When the (11-21) surface of Zr3Fe3GaGe2 in P-62m (ending in FeGa over Zr) is calculated with DFT (r2SCAN), the work function is 4.23 eV. We ran DFT (r2SCAN) on a (31-1) slab of Pb$_2$(SO$_4$)F$_2$ (lead fluoride sulfate) in C2/c, No. 15 (PbO$_3$F termination above S, from the bulk band edges) and found that its electron affinity is 2.13 eV. When Mo on Se's site in Cu2MoSe4 in P-42m is calculated with hybrid DFT (HSE06), the transition level above valence band (+1/0) is 0.50 eV, the transition level below conduction band (+1/0) is 0.85 eV, the transition level above valence band (0/-1) is 1.27 eV and the transition level below conduction band (0/-1) is 0.08 eV. We ran r2SCAN with HSE06 band edges on Se on Ga's site in CaGa2Se4 in Fddd (site 32h at 0.08 0.3 0.25) and found that its zero phonon line (hole capture at charge -3) is 2.27 eV, its relaxation energy (hole capture at charge -3) is 0.55 eV, its emission peak if radiative (hole capture at charge -3) is 1.72 eV and its emission width at 300 K (hole capture at charge -3) is 0.40 eV.